Calculated properties

Crystal; Symmetry; Method; Remark; Energy of mixing ΔE_mix (reference states: Hf2SnSiO8 and Hf2SnGeO8, both in space group I-4m2) [meV atom⁻¹]
ordered HfSn0.5Si0.25Ge0.25O4; #115; RPBE; doubtful: it includes the strain energy of another functional's geometry; 1.437